We ran r²SCAN+rVV10 on tetragonal CdCl6In2Sr [P4mm, #99] and found that its electron density of states mass is 0.58 m_e, its effective density of conduction states at 300 K is 1.1e+19 per cm³, its distance to the next conduction band is 1.49 eV, its hole mass is 1.9 m_e, its hole density of states mass is 3.5 m_e and its effective density of valence states at 300 K is 1.7e+20 per cm³.
When hexagonal AsHf3P2 [P63/mmc, #194] is calculated with DFT (r2SCAN), the colour CIELAB (L*) is 77, the colour CIELAB (a*) is 0.00, the colour CIELAB (b*) is 17 and the colour CIELAB (C*) is 17.
When triclinic CuH8C10O4F6 [P-1, #2] is calculated with r²SCAN+rVV10, the field gradient Vzz (Cu) is -4.41 ×10²¹ V/m², the field gradient's asymmetry (Cu) is 0.95, the quadrupole coupling size (Cu) is 23.5 MHz and the highest NQR line (Cu) is 13.4 MHz.
We ran r²SCAN+rVV10 on cubic Cl6Cs2NaP [Fm-3m, #225] and found that its volume is 27.4 Å³ per atom.
We ran hybrid DFT (HSE06) on monoclinic Cl7IrNa3 [Cm, #8] and found that its theoretical least direct gap is 1.36 eV.
We ran DFT (r2SCAN) on orthorhombic AuNNi3 [Cmmm, #65] and found that its field gradient Vzz (N) is -1.64 ×10²¹ V/m², its field gradient's asymmetry (N) is 0.29, its quadrupole coupling size (N) is 0.809 MHz and its highest NQR line (N) is 0.665 MHz.
We ran DFT (r2SCAN) on tetragonal Ag2Pd9Y [P4/mmm, #123] and found that its states at the Fermi level is 0.87 per eV per atom.
When orthorhombic Ag3CoF6 [Immm, #71] is calculated with r²SCAN+U, the density is 5.89 g/cm³.
When Sn3Se2S2 [C2/m] is calculated with hybrid DFT (HSE06), the theoretical band gap is 0.95 eV.
We ran DFT (r2SCAN) on Al2SnS4 [Cccm] and found that its mean Bader basin volume (Al) is 5.1 Å³, its mean Bader basin volume (Sn) is 23.5 Å³ and its mean Bader basin volume (S) is 30.9 Å³.
We ran r²SCAN+U on monoclinic CaCrLaMoO6 [Pc, #7] and found that its electron effective mass is 16.00 electron masses.
When monoclinic Hf3P8Zr4 [C2/m, #12] is calculated with DFT (r2SCAN), the states at Fermi level with spin-orbit coupling is 0.36 per eV per atom and the cohesive energy with spin-orbit coupling is 5.87 eV/atom.